PBEsol on r2SCAN geometries gives vacancy-mediated migration of rhodium in cubic HfC (space group Fm-3m) (on Hf's site, paired with a vacancy of Hf, rich limits set by the pure elements or spontaneous vacancies, ignoring other compounds) (remark: the same calculation in r2SCAN missed its lab check; a lower path may be missing; diffusion in real samples may be far faster) an activation energy of diffusion with equilibrium vacancies, Hf-rich of 11.20 eV and an activation energy of diffusion with equilibrium vacancies, C-rich of 9.98 eV.
PBEsol on r2SCAN geometries predicts that vacancy-mediated migration of magnesium in cubic HfN (space group Fm-3m) (on Hf's site, paired with a vacancy of Hf, rich limits set by the pure elements or spontaneous vacancies, ignoring other compounds) (remark: the same calculation in r2SCAN missed its lab check; diffusion in real samples may be far faster) has an activation energy of diffusion with equilibrium vacancies, Hf-rich of 6.42 eV and an activation energy of diffusion with equilibrium vacancies, N-rich of 4.52 eV.
PBEsol on r2SCAN geometries predicts that vacancy-mediated migration of lanthanum in trigonal Ni2Al3 (space group P-3m1) (on Ni's site, paired with a vacancy of Ni, rich limits set by the pure elements or spontaneous vacancies, ignoring other compounds) (remark: the same calculation in r2SCAN missed its lab check; an upper bound; diffusion in real samples may be far faster) has an activation energy of diffusion with equilibrium vacancies, Ni-rich of 4.01 eV and an activation energy of diffusion with equilibrium vacancies, Al-rich of 2.45 eV.
r2SCAN gives vacancy-mediated migration of chromium in cubic AuAl2 (space group Fm-3m) (on Al's site, paired with a vacancy of Al, rich limits set by the pure elements or spontaneous vacancies, ignoring other compounds) (remark: this method missed its lab check; diffusion in real samples may be far faster) an activation energy of diffusion with equilibrium vacancies, Au-rich of 2.25 eV and an activation energy of diffusion with equilibrium vacancies, Al-rich of 2.97 eV.
PBEsol on r2SCAN geometries gives vacancy-mediated migration of zinc in cubic RhAl (space group Pm-3m) (on Rh's site, paired with a vacancy of Rh, rich limits set by the pure elements or spontaneous vacancies, ignoring other compounds) (remark: the same calculation in r2SCAN missed its lab check; an upper bound; diffusion in real samples may be far faster) an activation energy of diffusion with equilibrium vacancies, Rh-rich of 5.31 eV and an activation energy of diffusion with equilibrium vacancies, Al-rich of 3.37 eV.
RPBE on r2SCAN geometries predicts that K migration by the vacancy mechanism in IrSi (space group Pnma) (on Si's site, paired with a vacancy of Si, axes b < a < c, rich limits set by the pure elements or spontaneous vacancies, ignoring other compounds) (remark: the same calculation in r2SCAN missed its lab check; the whole cell distorts, so it may depend on the cell's size; may not be converged with the cell's size; an upper bound; diffusion in real samples may be far faster) has an activation energy of diffusion with equilibrium vacancies, Ir-rich of 2.06 eV and an activation energy of diffusion with equilibrium vacancies, Si-rich of 3.39 eV.
RPBE on r2SCAN geometries gives La migration by the vacancy mechanism in RuSi (space group Pm-3m) (on Si's site, paired with a vacancy of Si, rich limits set by the pure elements or spontaneous vacancies, ignoring other compounds) (remark: the same calculation in r2SCAN missed its lab check; diffusion in real samples may be far faster) an activation energy of diffusion with equilibrium vacancies, Ru-rich of 1.29 eV and an activation energy of diffusion with equilibrium vacancies, Si-rich of 1.76 eV.
optB86b-vdW on r2SCAN geometries gives Y migration by the vacancy mechanism in ScAl (space group Pm-3m) (starting from Y on Al's site and a vacancy of Al, whose lowest pair has Y moved to Sc's site, rich limits set by the pure elements or spontaneous vacancies, ignoring other compounds) (remark: the same calculation in r2SCAN missed its lab check; the whole cell distorts, so it may depend on the cell's size; an upper bound; diffusion in real samples may be far faster) an activation energy of diffusion with equilibrium vacancies, Sc-rich of 2.81 eV and an activation energy of diffusion with equilibrium vacancies, Al-rich of 3.76 eV.